First-principles data

We ran r2SCAN on an O atom (bonded to 1 Ga and 2 Zn; 2.67 Å from the defect) at an O vacancy holding one H (charge -1; as H on metal; the missing O was bonded to 1 Ga and 2 Zn; nearest metals Zn at 1.4 Å, Ga at 1.6 Å, Zn at 2.3 Å, Zn at 3.2 Å and Zn at 3.3 Å) in amorphous oxide of Ga and Zn in the atomic ratio 1:2 (remark: not checked against measurements; a learned potential made the glass; metals trap two of the electrons, and in HSE06 such forms are almost never as stable as charge +1; without the cell's charged background, about 0.2 eV higher per unit of positive charge; with the core hole its sign may differ) and found that its initial-state contribution to the O 1s binding energy shift from the average over O atoms in the defect-free film is -0.25 eV and its defect-induced initial-state shift in the O 1s binding energy of the same atom is -0.04 eV.

We ran r2SCAN on a Ga atom (bonded to 6 O; 3.48 Å from the defect) at interstitial H (charge -1; as H on metal; nearest metals In at 1.8 Å, In at 2.1 Å, In at 3.1 Å, Ga at 3.3 Å and Ga at 3.3 Å) in amorphous oxide of In and Ga in the atomic ratio 1:1 (remark: not checked against measurements; a learned potential made the glass; usually not the lowest form at this charge; includes a lasting rearrangement of the glass; without the cell's charged background, about 0.2 eV higher per unit of positive charge; with the core hole its sign may differ) and found that its initial-state contribution to the Ga 1s binding energy shift from the average over Ga atoms in the defect-free film is -0.27 eV and its defect-induced initial-state shift in the Ga 1s binding energy of the same atom is 0.19 eV.

We ran r2SCAN on Na on Al's site in Al8SbAs7 [F-43m] (an ordered alloy, on the 16e site with 4 As neighbours at a mean 2.48 Å) and found that its number of singly occupied orbitals in the -1 charge state is 1 and its number of singly occupied orbitals in the -2 charge state is 0.0.

When V_O–V_O in zircon-type ZrSiO₄ (charge +1, spin 1/2, about C2v symmetry, nucleus: O with 1 Si at 1.63 Å and 2 Zr at 2.05 to 2.29 Å, 5.52 Å from the atom with the most spin, mean of 2 alike) is calculated with HSE06, the isotropic hyperfine parameter a for ¹⁷O is -5.98 MHz, the ¹⁷O anisotropic hfi parameter (A∥ − a)/2 is -0.48 MHz, the quadrupolar coupling constant χ of oxygen-17 is -3.04 MHz, the quadrupole asymmetry parameter is 0.69, the local spin population from Voronoi analysis is 0.003 electrons and the Ns↑ − Ns↓ in the atom's PAW sphere is 0.001 electrons.

We ran r2SCAN on Nb_Zr–Sr_Zr in monoclinic zirconia (charge -1, atom: Sr with 7 O at 2.28 to 2.45 Å, part of the defect) and found that its ground-state q_Bader(Sr) is 1.58 e.

When H₂O₂ on the (111) surface of iridium precovered with 7.8 CO species per nm² (1.03 nm² surface supercell) is calculated with RPBE//rev-vdW-DF2 (remark: the same calculation in rev-vdW-DF2 missed its lab check on clean surfaces), the E_ads (negative if bound) is 0.51 eV.

When the elementary step SiH₂I₂* → SiHI₂* + H* on the Si-precovered (15.8 per nm²) Si-terminated PtSi(011) surface, axes b < a < c (1.58 nm² surface supercell) is calculated with RPBE//rev-vdW-DF2 (remark: the search may have missed a lower arrangement of the layer; it binds differently on the clean surface), the TS energy shift, covered minus clean surface, gas-referenced is 0.07 eV.

When the reaction of the HF₂⁻ anion with GaCl₂(H₂O)–NHGa(OH)₂(H₂O) (model compound for GaN) that cleaves the Ga–N linkage in water (extra explicit H2O: 3, etchant: 1 mol/L, path: alternative to lowest found, mechanism: metal binds incoming group first) is calculated with ωB97M-V/SMD//B3LYP-D4 (remark: this method missed its lab check; the metal has fewer neighbors than in many solids, so may react far more easily than its film; the metal may hold too few waters; ωB97M-V's barriers on metals are below measured ones; forms with a further bridge, which can be much lower, were left out), the ΔG‡(25 °C, largest rise from reactants or any earlier minimum) is 59.4 kJ mol⁻¹.

When an ordered monolayer of the carboxylic acid C7H6O2 (R-COOH → RCOO* + H*, R = phenyl, H* on a surface anion) on bare rutile SnO2(110) is calculated with rev-vdW-DF2 (remark: this kind of calculation missed its lab check; sensitive to the slab's thickness), the most stable coverage by energy per molecule (among 2.33, 3.11 and 4.66) is 2.33 molecules/nm².

We ran BEEF-vdW on rev-vdW-DF2 geometries on an ordered monolayer of the amine C8H19N (R-NH2 → RNH2*, R = octyl) on bare hexagonal La₂O₃(0001) (coverage 2.99 molecules nm⁻², 2 per surface cell) (remark: this kind of calculation missed its lab check; such changes were mostly too negative) and found that its work function change upon coating (vacuum level shift, no band bending) is -1.15 eV.

When arsenic diffusion along the coincidence-site-lattice interface between rhodium (111) and titanium-terminated TiN(111) (16:13 surface unit cells, twist angle 13.9°, in-plane strain in TiN of -0.4% and -0.4%) is calculated with RPBE (remark: the same calculation in r2SCAN missed its lab check; an idealized interface), the Em(As_Rh–V_Rh) along [-101] is 1.45 eV and the Em(As_Rh–V_Rh) along [1-21] is 1.45 eV.

We ran HSE06-D3(BJ)//r2SCAN+rVV10 on the ligand transfer F* + SiCl2(CH3)2 → Cl* + SiFCl(CH3)2, which hands Cl to a top Hf atom (originally bonded to 6 F) on HfF₄ (amorphous) (surface unit cell of 1.39 nm²) (remark: not checked against measurements; one site of one small amorphous model) and found that its ΔE of the deepest bound state found vs. the separated reactants is -1.26 eV and its reaction energy from the most strongly bound state found to the separated products is 0.99 eV.

When aluminum and phosphorus co-doped HfO₂, antipolar orthorhombic phase (Pbca), at 3.12% and 3.12% of cation sites, respectively (unstressed, disorder represented by a single Hf₃₀AlPO₆₄ quasirandom cell) is calculated with r2SCAN+rVV10, the cell volume per cation is 32.82 Å^3.

We ran r2SCAN (VASP) on Y_B at the (111) CTB in boron phosphide [F-43m] (rotation twin, q = 0, ΔE = E(defect at twin) − E(defect in bulk)) (remark: not checked against measurements; a lower structure may be missing) and found that its relative defect energy ΔE at a hexagonal (h) site 1.0 Å from the fault mid-plane towards the anion-polar face is 0.068 eV, its relative energy of the site with local cubic stacking 1.6 Å from the fault midplane on the cation-face side is -0.318 eV, its relative energy of the site in a cubic-stacked layer 3.6 Å from the fault centre towards the anion-terminated face is 0.229 eV, its relative energy of the site with local cubic stacking 4.3 Å from the fault midplane on the cation-face side is 0.048 eV and its relative energy of the site with local cubic stacking 6.9 Å from the fault midplane on the cation-face side is 0.003 eV.

When the reaction Al* + 3 F* + 2 Hacnac(g) → Al vacancy + AlF(acnac)2(g) + 2 HF(g) (acnac = 4-iminopent-2-en-2-olate) at a top Al atom (originally bonded to 5 F) on 5-coordinate surface site on α-AlF₃(01-12) (surface unit cell of 1.92 nm²) is calculated with RPBE//r2SCAN+rVV10 (remark: r2SCAN+rVV10 missed its lab check on which materials etch), the overall reaction energy per atom removed is 2.93 eV.

When the band of the antisymmetric N-C stretch of CH3 bonded to N (the higher in wavenumber of 2 such; one mode per cell) at the reacting site after the step O-H* + SiMe2(NMe2)2 → O-SiMe(NMe2)2* + CH4 on α-cristobalite SiO₂(101) slab bearing 4.9 single silanols (≡Si-OH) per square nanometer of surface (1.6 nm² supercell) is calculated with r2SCAN+rVV10 (remark: not checked against measurements; the product may have lower forms), the per-cell infrared absorption intensity for light polarized normal to the surface is 11 km/mol.

When gallium diffusion along the CSL heterointerface of Cu(111) and β-phase Si₃N₄(0001) (9:1 surface unit cells, twist angle 0°, in-plane strain in Si₃N₄ of -0.3% and -0.3%) is calculated with r2SCAN (remark: this method missed its lab check; an idealized interface), the Q = E_f + Em along [-101] (E_f = 0 if no defect must form) is 1.66 eV, the Q = E_f + Em along [1-21] (E_f = 0 if no defect must form) is 1.66 eV, the minimum activation energy over directions, referenced to bulk diffusion is -0.21 eV and the activation energy in the easiest direction minus the bulk value, plus the segregation energy is -0.36 eV.

When an In atom (neighbours O at 2.05, 2.08, 2.16, 2.22 and 2.22 Å; nearest metal Zn at 2.97 Å; 2.37 Å from the defect) at an O vacancy (charge +2; the missing O was bonded to 1 In and 3 Zn; nearest metals Zn at 2.2 Å, Zn at 2.2 Å, Zn at 2.3 Å, In at 2.4 Å and Zn at 3.0 Å) in amorphous mixed oxide of indium, gallium and zinc in the atomic proportions 1:3:6 is calculated with LAK ΔSCF on r2SCAN geometries (remark: not checked against measurements; a learned potential made the glass; includes a lasting rearrangement of the glass; without the cell's charged background, about 0.2 eV higher per unit of positive charge), the In 3d core-level binding energy shift relative to the In average in the defect-free film is 0.19 eV.

When the reaction Ru(C6H6)(chd)* → Ru(C6H6)* + chd* on Al-terminated RuAl(100) precovered with 22.3 Ru per nm² (1.61 nm² cell, chd: 1,3-cyclohexadiene) is calculated with harmonic transition-state theory on RPBE//rev-vdW-DF2 (remark: the surface itself rearranges; an adsorbate's ring lies on the surface, and has nearly left its metal; it may split as it lands; the search may have missed a lower arrangement of the layer; no saddle, and the path may rise further; may be too fast, as any rise to the separated fragments isn't counted), the log10 kf(200 °C) in s⁻¹ is -1.8, the log10 kf(300 °C) in s⁻¹ is 0.8 and the log10 kf(400 °C) in s⁻¹ is 2.7.

When gaseous BiI3 (name: bismuth triiodide) is calculated with G0W0@ωB97X-D3(BJ)//ωB97X-D3(BJ), the binding energy of occupied level 1 counted down from the HOMO, degenerate levels counted once is 9.5 eV.

When the ligand transfer F* + HI → I* + HF, which hands I to a top In atom (originally bonded to 3 O and 3 F) on F-covered bixbyite In₂O₃(111) with 3.4 F atoms per nm² (surface unit cell of 1.78 nm²) is calculated with r2SCAN+rVV10 (remark: the reagent may bind far more strongly at the surface's O), the ΔZPE of activation from the adsorbed state is -0.04 eV and the zero-point energy change upon adsorption prior to reaction is 0.04 eV.

We ran HSE06 on Si_Al–V_Al in aluminum nitride (charge +1, spin 3/2, about C1 symmetry, nucleus: Al with 4 N at 1.87 to 1.89 Å, 1.88 Å from the atom with the most spin) (remark: the ground state is unsure; the isotropic part lacks core polarization) and found that its smallest-magnitude principal component of A(²⁷Al) is -8.74 MHz, its ²⁷Al principal hyperfine constant Aii (middle in magnitude) is -9.77 MHz and its aluminum-27 A-tensor principal value with the largest magnitude is -10.0 MHz.

When F diffusion along the Σ17 (530)[001] symmetric tilt grain boundary in bcc W is calculated with r2SCAN (remark: this method missed its lab check), the Q = E_f + Em along [001] (E_f = 0 if no defect must form) is 0.60 eV, the Q = E_f + Em along [3-50] (E_f = 0 if no defect must form) is 1.66 eV, the minimum activation energy over directions, referenced to bulk diffusion is -0.36 eV and the activation energy in the easiest direction minus the bulk value, plus the segregation energy is -3.45 eV.

When the etch step (*N)3SiF + HF(g) → (*N)2SiF2 + *NH (HF breaking the Si-N back bond) on β-Si3N4(10-10) with 4.5 NH2 and 4.5 NH per nm² (1.32 nm² cell) is calculated with r2SCAN+rVV10, the out-of-plane dipole change per cell with the reaction products still adsorbed (relative to the surface before reaction, positive outwards) is -0.01 e Å.